First-principles data

Within PBEsol, Ga$_2$AlAsP$_2$ [C2] is found to have an average distance d$_{avg}$ from As to the 6 nearest atoms of 2.673 Å and an average distance d$_{avg}$ from P to the 6 nearest atoms of 2.606 Å.